According to r²SCAN, Ga3Fe5N [I4mm] (remark: doubtful: it includes the strain energy of another functional's geometry) has an E_f of 0.09 eV per atom.
According to r²SCAN, the (100) surface of LaPd2Ga2 [P4/nmm] (8.8 Å film) has an avg. NN distance rNN of 2.612 Å, a distance between the top and bottom atomic planes of the slab of 6.906 Å and a minimum interatomic distance of 2.479 Å.
According to BEEF-vdW, NaBe4As3 [P4/mmm] has a computed widest DOS gap near the Fermi level EF of 0.308 eV and a computed HOMO-LUMO gap of 0.308 eV.
According to GGA-PBEsol, the (010) face of MoPt2-type Pt₂W (film 9.9 angstroms in thickness) has a surface energy per unit area of 3.31 J/m².
At the r2SCAN+rVV10 level, orthorhombic AsCoSc₂ [Amm2, orthorhombic] (remark: doubtful: it includes the strain energy of another functional's geometry) shows an E_f of -0.85 eV per atom.
According to r2SCAN+rVV10, tetragonal CrMn₄Nb₅ [P4/mmm, tetragonal] has a density of states within about 0.2 eV of the Fermi energy of 0.413 states/eV per atom, a spin polarisation near the Fermi level of -31.84 % and a maximum spin magnetic moment on a single atom of 1.086 μB.
At the GGA-PBEsol level, the (112̄0) face of rhombohedral CoFe₆ [R3̄, rhombohedral] (film 5.2 angstroms in thickness) shows a net spin moment of 2.54 μB per atom.
According to PET-OMAD-S (machine-learned potential), v(Ir)⁰ in tetragonal Ir₂TaZr [P4/mmm, tetragonal] (32-site supercell, all Δμ = 0 relative to the elemental phases) has an E_form of 2.81 eV.
At the PBEsol+U level, v(N)⁰ in trigonal Mg₃MnN₃ [P3̄, trigonal] (simulation box of 42 atoms) (remark: doubtful) shows a computed widest DOS gap near the Fermi level EF of 0.263 eV.
According to MVS, monoclinic ordered Sn₀.₄Ge₀.₆S₀.₂Te₀.₅Se₀.₃ [Pm, monoclinic] (remark: doubtful: so small a gap may close between the k-points) has an onset energy of strong light absorption (abs. coeff. 10/μm) of 0.874 eV, a reflectance at 589 nm of 60.43 %, an index of refraction at 589 nm of 4.910, an extinction coefficient κ (λ = 589 nm) of 3.835, an index of refraction at 193 nm of 1.331 and an extinction coefficient κ (λ = 193 nm) of 2.052.
According to r²SCAN, Br(S) in stannite CuGaS₄Zn₂ (x_Br = 6.25%) has an a-axis length of 5.389 Å, a c-axis lattice parameter of 10.79 Å, an average distance from the impurity site to the 4 nearest atoms of 2.623 Å and a ΔV_atom/V_atom of 2.681 %.
According to r²SCAN, Mn(Fe) in cubic FePdRhZn [F4̄3m, cubic] (on 1 of 8 sublattice sites) has a density of states within about 0.4 eV of the Fermi energy of 0.507 states/eV per atom, a spin polarisation near the Fermi level of -57.52 %, a net μ_spin per cell of 33.64 μB and a maximum spin magnetic moment on a single atom of 4.104 μB.
According to r²SCAN, Pb substituting for Bi in LaBiAl2O6 [R3] (1 in 4) has an a-axis length of 5.371 Å, a c-axis lattice parameter of 13.15 Å, an average distance from the impurity site to the 6 nearest atoms of 2.453 Å and a ΔV_atom/V_atom of -0.084 %.
At the HSE06 level, monoclinic AuCo₂Ni₆Pd₅ [C2, monoclinic] shows a net spin moment of 0.78 μB per atom.
At the HSE06 level, the (100) face of orthorhombic GeIn₄S₃ [Pmmn, orthorhombic] (film 5.5 angstroms in thickness) shows a computed direct band gap of 1.186 eV.
At the OFR2 level, Li(Ge) (site 2 of 2) in rhombohedral ordered GeZr₀.₅Ti₀.₅O₃ [R3m, rhombohedral] (on 1 of 6 sublattice sites) (remark: doubtful) shows a net μ_spin per cell of 0.125 μB and a maximum spin magnetic moment on a single atom of 0.089 μB.
At the PET-OMat-S (machine-learned potential) level, triclinic ordered Sc₂Hf₁.₅Zr₁.₅Co₂ [P1̄, triclinic] shows a polycrystalline shear wave velocity of 2.083 km/s and an elastic-constant Debye temperature TD of 258.9 K.
At the B3LYP level, v(I)⁰ (site 4 of 4) in triclinic tellurium(IV) iodide [P1̄, triclinic] (simulation box of 30 atoms) shows a net μ_spin per cell of 1 μB and a maximum spin magnetic moment on a single atom of 0.356 μB.
At the r2SCAN+D3(BJ)-ATM level, the (010) face of orthorhombic ordered LaP₀.₂As₀.₈ [Immm, orthorhombic] (film 12.2 angstroms in thickness) shows an E_vac − E_CBM of 3.71 eV.
According to HSE06+D3(BJ), trigonal S₃Se₂TeZr₃ [P3m1, trigonal] has a density of states within about 0.4 eV of the Fermi energy of 0.181 states/eV per atom, a G_VRH of 29.90 GPa, an isotropic Young's modulus in the Voigt–Reuss–Hill (VRH) scheme of 72.73 GPa, an elastic constant C11 of 121.9 GPa, an elastic constant C12 of 23.38 GPa and an elastic constant C13 of 14.53 GPa.
At the vdW-DF-cx level, a (110) slab of CuInRhZr (about 9 Å thick, with gold in place of the outermost copper) shows a density of states within about 0.2 eV of the Fermi energy of 0.711 states/eV per atom.
According to LDA, P(N) in ε-tricobalt nitride (on 1 of 6 sublattice sites) has a density of states within about 0.4 eV of the Fermi energy of 1.319 states/eV per atom, a spin polarisation near the Fermi level of -34.49 %, a net μ_spin per cell of 12.33 μB and a maximum spin magnetic moment on a single atom of 0.761 μB.
According to r²SCAN, Sc substituting for Cr in MgCrO3 [R-3] (1 in 8) has an a-axis length of 5.002 Å, a c-axis lattice parameter of 13.70 Å, an average distance from the impurity site to the 6 nearest atoms of 2.075 Å and a ΔV_atom/V_atom of 1.222 %.
At the GGA-PBEsol level, the (100) face of orthorhombic SnZr₂ [Pnma, orthorhombic] (film 11.8 angstroms in thickness) shows a density of states within about 0.2 eV of the Fermi energy of 1.120 states/eV per atom.
At the r²SCAN level, a neutral In vacancy in Pd9CuIn2 [P4/mmm] (24-atom cell) shows a mean outward relaxation of the nearest neighbours around the defect of -0.040 Å and a maximum host-atom displacement Δr_max of 0.073 Å.
According to GGA-PBEsol, tetragonal MoNb₄Ta₄ [I4/mmm, tetragonal] (remark: without LO-TO splitting) has a highest Γ-point phonon frequency of 203 cm^-1.
At the GGA-PBEsol level, the (112̄0) face of trigonal LiLuSTe [P3m1, trigonal] (film 10.2 angstroms in thickness) shows an IP of 5.04 eV.
At the SevenNet-l3i5 (machine-learned potential) level, the (100) face of orthorhombic ordered Cd₀.₂Hg₀.₈S₀.₂Se₀.₈ [Imm2, orthorhombic] (film 8.6 angstroms in thickness) shows a surface energy per unit area of 0.15 J/m².
At the LDA level, Ru(Co) (next to 9 Co and 3 Ni) in rhombohedral AlCo₂Ni [R3m, rhombohedral] (x_Ru = 25%) shows a density of states within about 0.4 eV of the Fermi energy of 1.163 states/eV per atom, a spin polarisation near the Fermi level of -15.08 %, a net μ_spin per cell of 2.68 μB and a maximum spin magnetic moment on a single atom of 1.198 μB.
According to PET-MAD-S 1.6 (machine-learned potential), Hf(Y) (site 2 of 3) in monoclinic LaN₆Y₅ [C2/m, monoclinic] (on 1 of 20 sublattice sites) has a substitution energy E_sub of -0.34 eV.
At the MACE-MPA-0 (machine-learned potential) level, monoclinic Cd₂Co₂La₄Zn [Pm, monoclinic] shows an elastic-constant Debye temperature TD of 183.1 K.
According to DSH, tetragonal In₂S₂Te [I4₁md, tetragonal] has a computed widest DOS gap near the Fermi level EF of 3.024 eV and a computed HOMO-LUMO gap of 3.024 eV.